First-principles data

| crystal | space group | system | theory | remark | result |
|---|---|---|---|---|---|
| hydroxylated monoclinic HfO2(-111), with 2.3 terminal OH, 2.3 bridging OH and 2.3 H2O per nm² | - | N atom (bonded to 2 C and Hf, and to Hf of the surface) of intact adsorbed Hf(NEtMe)4, coverage 0.76 per nm² | r²SCAN+rVV10 | at best metastable, as a reacted form is lower; a bond of the surface opens | shortest N–C bond length 1.48 Å; longest N–C bond length 1.50 Å; N–Hf bond length 2.27 Å; N–Hf bond length to the surface 2.48 Å; height z (z = 0 at the top heavy atom of the adsorbate-free surface) 0.6 Å |
| indium on the hafnium site near the interface of a-HfO2 on a-InGa3Zn2O8 | - | interface 1, depth 1.8 Å into a-HfO2, 6 oxygen neighbors | r2SCAN | one site in one model; involves a charge at which the stack's own anions bond to each other; the same calculation in HSE06 missed its lab check | Hubbard U of the defect level, U_eff, with q = 0 as the middle charge state -0.52 eV |
| reaction Ir(cyclo[CCH2CH2CHCHCH2CH2CH])(MeCp)* → Ir(MeCp)* + cyclo[CCH2CH2CHCHCH2CH2CH]* on Ir(111) precovered with 3.7 N per nm² | - | A = 1.61 nm² | optB88-vdW//rev-vdW-DF2 | this method puts whole depositions too far uphill; an adsorbate's ring lies on the surface, and has nearly left its metal | energy of reaction with all species adsorbed separately -0.27 eV |
| unsupported (0001)-oriented slab of 6 cation layers from the P-3m1 hexagonal polymorph of La2O3 | - | indices on the 3.9×3.9×6.1 Å cell, (2×2) cell, no passivation, 2 Sr_La and 1 V_O per 53 Å² supercell, dopants in the top cation layer | r²SCAN+rVV10 | not checked against measurements | solution energy (taking up rock-salt SrO and giving off hexagonal La2O3) 0.487 eV per Sr; doping-induced change in the vacuum level difference (dopant-side surface minus opposite surface) -0.24 eV |
| a-In-Ga-O (cation ratio In:Ga = 2:1) | - | O atom (bonded to 3 In; 3.83 Å from the defect) at interstitial H (charge -1; as H on metal; nearest metals Ga at 1.6 Å, In at 2.1 Å, In at 2.6 Å, In at 3.2 Å and In at 3.5 Å) | r2SCAN | such values missed their lab check; a learned potential made the glass; usually not the lowest form at this charge | ¹⁷O C_Q 4.70 MHz; EFG asymmetry parameter η 0.57 |
| 4H-silicon carbide | P63mc | C monovacancy complexed with vanadium replacing Si, on the hexagonal C and hexagonal Si sites, magnetic moment 0 μB in the -1 charge state and 1 μB in the -2 state, metastable configuration at charge -2 | HSE06 | such values missed their lab check | luminescence band width at 0 K for capture of a hole by the defect with charge -2 0.36 eV |
| tetragonal (P42/nmc) phase of HfO2 doped with Sc on 12.5% of cation sites, with 3.12% of the O sites vacant for charge compensation | - | in-plane lattice fixed to the polar phase's (001) plane at 0% biaxial strain, most stable orientation of this phase, one Hf28Sc4O62 special quasirandom structure | r2SCAN | not checked against measurements; the tetragonal cell is distorted, and is tetragonal only on average | orientationally averaged ε∞ 4.63 |
| hydroxyl-terminated bixbyite Y2O3(111) with 3.1 bridging OH groups per square nanometer | - | O atom (in CHO2; bonded to C, and to Y of the surface) of reacted HCOOH (split into CHO2 (on Y) and H (on O)), areal coverage of 0.52 per square nanometer | PBEsol ΔSCF on r²SCAN+rVV10 geometries | its lab check passed, but had no case like this; other products may be lower | O 1s BE (vs. E_vac of the adsorbate-free surface, one-point calibration to experiment) 536.32 eV; O 1s chemical shift referenced to the substrate's own O 1s line 3.17 eV |
| BH3* + Cl* → BH2* + HCl* on Ru(0001) predosed to 5.9 Cl per nm² | - | A = 1.02 nm² | RPBE//rev-vdW-DF2 | not checked against measurements | energy of reaction with all species adsorbed separately 0.60 eV |
| SiC (polytype 3C, space group F-43m, dopant Be, Si-site dopant occupancy 3.12%, concentration 1.5×10²¹ cm⁻³) | - | neutral dopants in a periodic supercell, lattice constants fixed at the undoped r2SCAN values, 3m site symmetry, without SOC | HSE06 on r²SCAN geometries | not checked against measurements | calculated Eg (undoped host) 2.223 eV |
| beta-gallium oxide | C2/m | vacancy-Mg pair (V_Ga–Mg_Ga), 4-fold O-coordinated Ga site (mean distance 1.84 Å) and 6-fold O-coordinated Ga site (mean distance 2.00 Å), total magnetic moment 2 μB for q = -2 and 1 μB for q = -3, metastable configuration for q = -3 | HSE06 | the pair isn't bound at some charges; the host also self-traps holes; its two charges lie on unlike sites; such barriers missed their lab check, and real ones can be far lower | Marcus barrier for hole capture in charge state -3 0.35 eV |
| Rh(acac)3 on Rh(211) precovered with 11.2 × 10¹⁴ B atoms/cm² | - | 1.78 nm² cell, acac: acetylacetonate | rev-vdW-DF2 | the surface itself rearranges | smallest bond length between C of the adsorbate and Rh of the surface 2.17 Å; smallest bond length between O of the adsorbate and B of the surface 1.42 Å; smallest bond length between O of the adsorbate and Rh of the surface 2.17 Å; r_max(C–C), adsorbate-internal bonds 1.51 Å; longest Rh–O bond in the adsorbed species 2.04 Å; longest C–O bond in the adsorbed species 1.48 Å |
| α-quartz SiO2 | P3221 | Hf on Si's site next to Mg on Si's site, charge -1, spin 1/2, about C1 symmetry, nucleus: Hf with 5 O at 1.92 to 2.39 Å, part of the defect, 2.01 Å from the atom with the most spin | PBEsol on HSE06 geometries | HSE06, which gave the structure, may spread the hole too far | spin-up minus spin-down electron count in the atom's Voronoi cell -0.001 electrons |
| fluorinated α-Al2O3(0001), with 10.2 F per nm² | - | reaction Al* + F* + HCOOH(g) → Al(HCOO)* + HF(g) at a top Al atom (originally bonded to 3 F and 3 O), in a rebuilt form of the surface, 1.37 nm² cell | rev-vdW-DF2//r²SCAN+rVV10 | not checked against measurements; the surface has many rebuilt forms, and lower ones may exist | ligand uptake energy (negative = exothermic) -1.01 eV |
| gaseous Cr(C11H14)(CO)3 (C11H14 has SMILES CC1Cc2ccccc2C1C) | - | from the crystal with space group P212121, 4 formula units per primitive cell | rev-vdW-DF2 | - | dipole moment magnitude 6.33 D; harmonic frequency of the softest vibrational mode 22 cm^-1; d_avg(Cr–C) 2.083 Å |
| a-In-Ga-O (cation ratio In:Ga = 1:5) | - | Ga atom (bonded to 5 O; 2.39 Å from the defect) at interstitial H (charge +1; as a hydroxyl; nearest metals Ga at 2.4 Å, Ga at 2.5 Å, Ga at 2.9 Å, In at 3.0 Å and Ga at 3.1 Å) | r2SCAN | not checked against measurements; a learned potential made the glass; includes a lasting rearrangement of the glass; without the cell's charged background, about 0.2 eV higher per unit of positive charge; with the core hole its sign may differ | initial-state contribution to the Ga 1s binding energy shift from the average over Ga atoms in the defect-free film 0.00 eV; change in the atom's initial-state Ga 1s binding energy on introducing the defect 0.06 eV |
| otherwise H-covered Si(110) | - | loss peak (mostly the Si-H stretch of SiH bonded to three Si) in the infrared difference spectrum (after less before, reacting groups only, field normal to the surface, 20 cm-1 line width) of the step PH3(g) → PH2* + H* (at two bonded surface atoms (bare Ge and bare Ge)), 1.3 nm² cell | r²SCAN+rVV10 | the product may have lower forms | harmonic vibrational frequency 2138 cm^-1 |
| TiF4(g) + 6 SiH3Cl(g) → TiSi2(s) + SiF4(g) + 3 SiCl2(g) + 9 H2(g) | - | - | ωB97M(2) with measured sublimation enthalpies and rev-vdW-DF2's formation energy of the solid | the same calculation in ωB97M-V missed its lab check | ΔH(298 K) of reaction 2.09 eV |
| one tantalum atom on free-standing monolayer 1H-MoSe2 with a vacancy of one molybdenum and three of its selenium neighbours (cut from the upper face) | - | - | r²SCAN+rVV10 | not checked against measurements; a trap on the path costs more to leave; leaving the opening costs more | penetration barrier from above, relative to the landing site 0.96 eV; energy barrier for penetration through the sheet from below, measured from the landing site 1.18 eV |
| fluorinated monoclinic ZrO2(-111) surface at a F coverage of 18.0 nm⁻² | - | reaction Zr* + 4 F* + pyridine(g) → Zr vacancy + ZrF4(py)(g) (py = pyridine) at a top Zr atom (originally bonded to 6 F; already out on the surface, 6.4 Å from its lattice site), after surface restructuring, in a cell of 1.33 nm² | HSE06-D3(BJ)//r²SCAN+rVV10 | not checked against measurements; the surface has many rebuilt forms, and lower ones may exist; the surface is metastable, as it has a lower form | overall ΔE per removed atom 1.39 eV |
| a-Ga-Zn-O (cation ratio Ga:Zn = 1:2) | - | O atom (bonded to 4 Zn; 3.38 Å from the defect) at interstitial H (charge -1; as H on metal; nearest metals Zn at 1.6 Å, Zn at 1.7 Å, Zn at 2.3 Å, Zn at 2.5 Å and Ga at 2.9 Å) | r2SCAN | not checked against measurements; a learned potential made the glass; usually not the lowest form at this charge; without the cell's charged background, about 0.2 eV higher per unit of positive charge; with the core hole its sign may differ | initial-state contribution to the O 1s binding energy shift from the average over O atoms in the defect-free film -0.19 eV; change in the atom's initial-state O 1s binding energy on introducing the defect 0.02 eV |
| a bilayer of PtSSe (Se-Pt-S from the bottom) on SnS2 in AbC BaC stacking | - | sites lettered from the bottom, anions in capitals, strained to a common lattice | rev-vdW-DF2 with spin-orbit coupling | not checked against measurements; rough, as the gap is nearly or fully closed | VBM relative to the vacuum level above (at 0.41 of the way from Γ to K) -6.439 eV; proportion of the valence-band-edge state localised in layer 1 from the bottom 1 %; proportion of the valence-band-edge state localised in layer 2 from the bottom 99 %; EC(M) − E_vac,top -6.295 eV; wavefunction weight on layer 1 from the bottom at the conduction band edge Ec 98 %; wavefunction weight on layer 2 from the bottom at the conduction band edge Ec 2 % |
| amorphous 1:3:2 indium-gallium-zinc oxide | - | Ga atom (bonded to 5 O; to 4 O without the defect; 3.62 Å from the defect) at interstitial H (charge -1; as H on metal; nearest metals Zn at 1.8 Å, In at 2.0 Å, Zn at 2.0 Å, Ga at 3.1 Å and Zn at 3.6 Å) | r2SCAN | not checked against measurements; a learned potential made the glass; usually not the lowest form at this charge; includes a lasting rearrangement of the glass; without the cell's charged background, about 0.2 eV higher per unit of positive charge; with the core hole its sign may differ | initial-state contribution to the Ga 1s binding energy shift from the average over Ga atoms in the defect-free film -0.29 eV; change in the atom's initial-state Ga 1s binding energy on introducing the defect -0.48 eV |
| interstitial Ru in amorphous Sc2O3 | - | q = 0, ensemble mean over amorphous models, lowest-energy site in each | r2SCAN | not checked against measurements; a learned potential made the glass | solution energy referenced to bulk Ru 3.40 eV; solution energy relative to an isolated Ru atom -2.88 eV |
| interstitial H near the Ge(111)/GeO2 interface | - | 2.2 Å into the amorphous GeO2 from interface 1, bonded to 1 O at charge +1, bonded to 1 O at charge -1, Fermi level at the VBM of Ge, against H2 molecules | r2SCAN | one site in one model; includes a wider rearrangement of the stack; the H stays a proton, with its electrons on the stack's own atoms; not checked against measurements | formation energy, charge state -1 0.73 eV |
| first intermediate in the aqueous cleavage of the Ge-O bond of Ge(OH)3-OSiH3 (a cluster model of SiGe's oxide) by HF | - | no further explicit waters, etchant at 1 mol/L, associative path; at this point: adduct | ωB97M-V/SMD//B3LYP-D4 | - | Wiberg bond index of the Ge–O bond to the leaving group 0.71; q_IAO(central Ge) 1.80 e; IAO charge on the leaving O -0.98 e; Ge-F Wiberg bond order (new bond) 0.53 |
| dinickel silicide | Pnma | Co replacing Si (Co_Si) | PBEsol on r²SCAN geometries | not checked against measurements | solution energy of Co relative to bulk Co and bulk Si 2.23 eV |
| the reaction Ni(PF3)2* → Ni(PF3)* + PF3* on Al-terminated Ni2Al3(10-11) | - | - | rev-vdW-DF2 | this method missed its lab check | ETS − EIS, with the adsorbed reactant as initial state 1.09 eV |
| NO adsorbed on bare Cu(100) | - | coverage 0.99 per nm², intact | vdW-DF2 | the same calculation in r2SCAN+rVV10 missed its lab check | electronic adsorption energy ΔE_ads, exothermic negative -0.81 eV |
| anatase TiO2 co-doped with 1 Ga and 1 V on Ti sites per 16 formula units | - | lowest in energy of the arrangements tried, relaxed to σij = 0, P1 space group, ideal anatase frame with a ≤ b, one domain, fixed-strain response at 0 K | LDA | the same calculation in r2SCAN+rVV10 missed its lab check; the cell is polar, so this may be a frozen ferroelectric's response | minimum eigenvalue of the total (electronic + ionic) dielectric tensor 28.4; intermediate principal static dielectric constant 44.7; static dielectric constant εs (largest principal component) 58.3 |
| monoclinic zirconia | - | Mo replacing Zr (Mo_Zr), charge +1, spin 1/2, about C1 symmetry, nucleus: Zr with 7 O at 2.05 to 2.27 Å, 3.43 Å from the atom with the most spin | HSE06 | not checked against measurements | quadrupolar coupling constant of ⁹¹Zr -26.8 MHz; EFG asymmetry parameter η 0.46 |
| Mo(110) (clean) | - | band of the umbrella of CH3 bonded to Si (one mode per cell) at the reacting site before the step Cl* + SiMe3* → SiMe3Cl (earlier: SiMe3Cl dissociates at its bond to Cl), simulation cell of 1.1 nm² | rev-vdW-DF2 | not checked against measurements | infrared intensity per cell for polarization perpendicular to the surface 1.3 km/mol |